DFT results

Crystal  System  Method  Remark  Result
gaseous InCl2Br⁺  doublet, cation of: bromodichloroindium  ωB97X-D3(BJ)  -  highest chlorine atomic spin population (Hirshfeld) 0.33; Br Hirshfeld spin population 0.67
gaseous VCl3(NMe2)  name: trichloro(dimethylamido)vanadium  ωB97X-D3(BJ)  -  highest chlorine atomic spin population (Hirshfeld) 0.03; spin population (Hirshfeld) on N(CH3)2 -0.13
gaseous ZrCl4(thf)⁻  doublet, anion of: tetrachloro(tetrahydrofuran)zirconium  ωB97X-D3(BJ)  -  highest chlorine atomic spin population (Hirshfeld) 0.05; Hirshfeld spin population on the tetrahydrofuran ligand 0.04
gaseous PCl2(OiPr)⁺  doublet, cation of: dichloro(isopropoxy)phosphine  ωB97X-D3(BJ)  -  highest chlorine atomic spin population (Hirshfeld) 0.15; Hirshfeld spin population on the isopropoxide ligand 0.16
gaseous ZrCl4(OH2)⁻  doublet, anion of: aquatetrachlorozirconium  ωB97X-D3(BJ)  -  highest chlorine atomic spin population (Hirshfeld) 0.05; Hirshfeld spin population on the aqua ligand 0.03
gaseous WCl4Br⁻  triplet, anion of: bromotetrachlorotungsten  ωB97X-D3(BJ)  -  highest chlorine atomic spin population (Hirshfeld) 0.12; Br Hirshfeld spin population 0.12
gaseous ZrCl2(NEt2)  name: dichloro(diethylamido)zirconium  ωB97X-D3(BJ)  -  highest chlorine atomic spin population (Hirshfeld) 0.02; Hirshfeld ρ_spin(NEt2) 0.02
gaseous GeCl3(OSiH3)⁺  doublet, cation of: trichloro(siloxy)germane  ωB97X-D3(BJ)  the ion is at best metastable  highest chlorine atomic spin population (Hirshfeld) 0.36; Hirshfeld spin population on the siloxo ligand 0.61
gaseous GeCl3(NH2)⁻  doublet, anion of: aminotrichlorogermane  ωB97X-D3(BJ)  -  highest chlorine atomic spin population (Hirshfeld) 0.20; Hirshfeld spin population of the amido group 0.04
gaseous YCl3(C2H4)⁻  doublet, anion of: trichloro(ethylene)yttrium  ωB97X-D3(BJ)  -  highest chlorine atomic spin population (Hirshfeld) 0.02; Hirshfeld spin population on the ethylene ligand 0.72
gaseous TaCl5(SMe2)⁻  doublet, anion of: pentachloro(dimethyl sulfide)tantalum  ωB97X-D3(BJ)  -  highest chlorine atomic spin population (Hirshfeld) 0.07; Hirshfeld spin population on the dimethyl sulfide ligand 0.05
gaseous TaCl4(NEt2)⁺  doublet, cation of: tetrachloro(diethylamido)tantalum  ωB97X-D3(BJ)  the ion is at best metastable  highest chlorine atomic spin population (Hirshfeld) 0.06; Hirshfeld ρ_spin(NEt2) 0.90